Crystal, Symmetry, System, Method, Result
orthorhombic C2GeSi3, Cmc21, under 16 GPa, GFN1-xTB (tight binding), density of states within about 0.4 eV of the Fermi level 0.195 states/eV per atom
monoclinic InSe4V, P21/c, in the ferromagnetic phase, r2SCAN, density of states within about 0.4 eV of the Fermi level 0.362 states/eV per atom; spin polarisation near the Fermi level -1.94 %; largest spin moment on one atom 2.005 μB
orthorhombic Ag3Al4Cu3La2, Amm2, "under uniaxial strain of +1.6% in the [010] direction, other dimensions fixed", r2SCAN, "density of states within about 0.4 eV of the Fermi level 0.426 states/eV per atom; energy relative to the unstrained cell 2.125 meV/atom; uniaxial stress, positive in tension 2.241 GPa"
monoclinic Fe3O10P2, C2/m, uniaxial [100] strain of -1%, PBE, "density of states within about 0.4 eV of the Fermi level 0.329 states/eV per atom; spin polarisation near the Fermi level -29.31 %; largest spin moment on one atom 3.840 μB; energy relative to the unstrained cell 0.466 meV/atom; uniaxial stress, positive in tension -1.153 GPa"